Computed values

## low-density amorphous InGaZnO4 (5.24 g/cm³), In atom (neighbours O at 2.11, 2.12 and 2.20 Å; nearest metal Zn at 2.98 Å; 2.15 Å from the defect) with the most spin in its sphere at an O vacancy holding one H (charge 0; as H on metal; the missing O was bonded to 1 In and 2 Zn; nearest metals Zn at 1.6 Å, Zn at 2.0 Å, In at 2.1 Å, Zn at 3.8 Å and In at 4.0 Å)
LAK on r²SCAN geometries results
remark: a learned potential made the glass; it may ionize in a larger cell; this form is never the stable one in HSE06
s-orbital spin population in the atom's PAW sphere: 0.217 electrons
p-orbital spin population in the atom's PAW sphere: 0.070 electrons
d-projected spin population within the atomic PAW sphere: -0.008 electrons

## Ga-Zn-O in the amorphous phase (Ga:Zn at. ratio 2:1), O atom (neighbours Ga at 1.86 Å (which has 5 O), Ga at 1.87 Å (4 O), Ga at 1.88 Å (3 O); 2.85 Å from the defect) at an O vacancy (charge +1; the missing O was bonded to 3 Ga; nearest metals Ga at 1.6 Å, Ga at 2.1 Å, Ga at 2.2 Å, Ga at 3.1 Å and Zn at 3.3 Å)
HSE06 on r²SCAN geometries results
remark: a learned potential made the glass; this form is never the stable one in HSE06
s-orbital spin population in the atom's PAW sphere: 0.006 electrons
p-orbital spin population in the atom's PAW sphere: 0.051 electrons

## amorphous In-Ga-Zn oxide (In:Ga:Zn = 1:4:1), O atom (neighbours Ga at 1.98 Å (which has 5 O), Zn at 1.98 Å (4 O), Zn at 2.01 Å (4 O), In at 2.31 Å (5 O); 2.42 Å from the defect) at an O vacancy with one H 4.3 Å away (charge 0; as H on metal; the missing O was bonded to 3 Ga; the metals nearest to the vacant site are Ga at 1.7 Å, Zn at 2.0 Å, In at 2.1 Å, Ga at 3.1 Å and Zn at 3.4 Å)
LAK on r²SCAN geometries results
remark: a learned potential made the glass; this form is never the stable one in HSE06
s-orbital spin population in the atom's PAW sphere: 0.004 electrons
p-orbital spin population in the atom's PAW sphere: 0.046 electrons

## amorphous In-Ga-Zn oxide (In:Ga:Zn = 1:3:6), O atom (neighbours Ga at 1.82 Å (which has 3 O), Zn at 2.06 Å (5 O), In at 2.10 Å (5 O); 3.1 Å from the defect) at an O vacancy holding one H (charge 0; as H on metal; the missing O was bonded to 1 In, 2 Ga and 1 Zn; nearest metals Zn at 1.7 Å, Ga at 1.9 Å, Ga at 2.3 Å, In at 2.7 Å and Ga at 3.2 Å)
LAK on r²SCAN geometries results
remark: a learned potential made the glass; it may ionize in a larger cell; this form is never the stable one in HSE06
s-orbital spin population in the atom's PAW sphere: 0.008 electrons
p-orbital spin population in the atom's PAW sphere: 0.051 electrons